At the DFT (r2SCAN) level, Eu₃S₂F₄ in I4/mmm shows an average volume per atom of 17.1 Å³ per atom.

According to DD-r2SCANH with spin-orbit coupling, ordered Cs₀.₅Rb₀.₅Cl in Pmma has a calculated energy band gap of 8.55 eV.

According to DFT (r2SCAN), K₄MnO₃I₂ in C2/m has an average volume per atom of 31.1 Å³ per atom.

At the DFT (r2SCAN) level, the Hf-Pt-Be compound HfPtBe in Pnma shows a net magnetic moment μ of 0.00 μB per atom.

At the DFT (r2SCAN) level, SrRuSbO₆ in P312 shows an average volume per atom of 14.2 Å³ per atom.

According to DFT (r2SCAN), silver nickel fluoride (Ag₂NiF₆) in P2₁/c has a transport spin polarization for the optimal current direction of 0.0 %, a largest altermagnetic band splitting of 0.00 eV, a mean altermagnetic band splitting of 0.000 eV and an altermagnetic (AM) stabilisation energy ΔE = min(E_non-AM) − min(EAM) of -9.0 meV per magnetic atom.

At the DFT (r2SCAN) level, NaAgAs2S4 in P1 shows a formation energy of -0.41 eV/atom.

According to r2SCAN+U fit to orders, Ac2NiMnO6 in R-3 (transition: Curie) has a MFA Curie temperature from a fit to different magnetic orderings of 496 K, a Weiss constant from a fit to ordered spin states of 461 K, a spin-wave bandwidth from exchange constants fitted to magnetic orderings of 238 meV and a Dsw (energy-mapping method) of 191 meV Å².

According to PBEsol+DMFT at 600 K with a fixed double counting, paramagnetic, the Cr-Fe-Ni compound CrFeNi₂ in Pmma (double counting: fixed, kelvin: 600) has a paramagnetic DMFT band gap of 0.0 eV, a long-lived local magnetic moment (DMFT) of 2.0 Bohr magnetons and a DMFT local moment μ_loc (instantaneous) of 2.51 Bohr magnetons.

At the r2SCAN+rVV10 level, ordered ZnTe₀.₇₅S₀.₂₅ in I-42m shows a mass density of 5.47 g/cc and an atomisation energy per atom of 2.78 eV/atom.

At the DFT (PBE) level, SrCN3H3 in P63/m shows a formation energy of -0.52 eV/atom.

At the DFT (r2SCAN) level, sodium bismuth zinc oxide (NaBiZnO₄) in Pc shows a calculated minimum vertical gap between the valence and conduction bands of 0.75 eV.

At the DFT (r2SCAN) level, lithium nickel nitride (LiNiN) in P4/mmm shows a formation energy of -0.14 eV/atom.

According to PBEsol+DMFT at 600 K with a fixed double counting, lithium cobalt oxide (Li₅Co₃O₈) in R-3m (double counting: fixed, kelvin: 600) has a magnetic-ion share of the DMFT DOS at the gap edge where that share is smaller (0 if gapless or if a wide band sets the gap) of 0.0 %.

At the r2SCAN+rVV10 level, CsCu2AuTe2 in C2/m shows a shear modulus of elasticity of 16 GPa and a Young's modulus E of 42 GPa.

According to r2SCAN+rVV10, thallium lead bromide (TlPbBr₃) in R-3 has a net magnetic moment μ of 0.00 μB per atom.

According to r2SCAN+rVV10, cesium silver germanide (Cs₃AgGe₄) in Pmmn has a mass density of 4.63 g/cc and an atomisation energy per atom of 2.99 eV/atom.

At the G₀W₀@r2SCAN level, SrSO4·H2O in P32 (start: r²SCAN) shows a minimum direct gap from r²SCAN-based G₀W₀ of 9.45 eV and a smallest vertical gap minus band gap by single-shot GW on r2SCAN orbitals of 0.00 eV.

According to DFT (PBE), CsFe₂O₃(OH) in P2₁ has a maximum local magnetic moment of 3.14 Bohr magnetons, a μ_0M_s of 0.00 T and a ferromagnetic stabilization energy relative to the lowest competing magnetic order of -722 meV per magnetic atom.

At the DFT (r2SCAN) level, sodium lithium arsenide (NaLi₂As) in Fm-3m shows an average volume per atom of 16.3 Å³ per atom.

At the DFT (r2SCAN) level, CsSb₂F₇ in C2/m shows a net magnetic moment μ of 0.00 μB per atom.

At the hybrid DFT (HSE06) level, cadmium arsenide (CdAs₂) in I4₁22 shows a calculated minimum vertical gap between the valence and conduction bands of 1.50 eV.

According to r2SCAN fit to orders, Monte Carlo, strontium manganese phosphide (SrMnP₂) in Amm2 (transition: Néel) has a T_N (fit to magnetic configurations) of 373 K.

According to DFT (r2SCAN), the Mg-Ni-Rh compound Mg₄NiRh in I422 has a net magnetic moment μ of 0.00 μB per atom.

According to DFT (r2SCAN), manganese iron boride (MnFe₂B₃) in P2₁/c has an average volume per atom of 8.2 Å³ per atom.

According to DFT (PBEsol), Rb₂PdSe₂S₄ in P4₂/m has a mass density of 3.92 g/cc.

According to PBEsol, on the structure from r2SCAN+U, calcium nickel manganese oxide (CaNiMnO₅) in P-1 has an ε∞ (PBEsol) of 8.1.

At the DFT (r2SCAN) level, LaCo in R-3m shows a maximum local magnetic moment of 1.55 Bohr magnetons, a μ_0M_s of 0.00 T, an absolute value of the spin polarization at EF of 0.0 % and a ferromagnetic stabilization energy relative to the lowest competing magnetic order of -5 meV per magnetic atom.

According to r2SCAN+rVV10, Cs₂TlAsCl₆ in Fm-3m has a mass density of 3.92 g/cc, an energy above the lowest-energy combination of other phases of 33 meV/atom and an atomisation energy per atom of 3.05 eV/atom.

As measured, TcCl4 (Pbca) has a density of 3.3 g/cm³. At the r2SCAN+rVV10 level, TcCl4 in P2/c shows a mass density of 3.30 g/cc, an energy above the lowest-energy combination of other phases of 15 meV/atom and an atomisation energy per atom of 3.40 eV/atom.

According to DFT (r2SCAN), sodium barium lanthanum oxide (Na₂Ba₂La₄O₉) in R-3m has a calculated energy band gap of 3.75 eV.

At the DFT (PBE) level, scandium tantalum oxide (ScTaO₄) in I4₁/a shows a calculated energy band gap of 3.82 eV.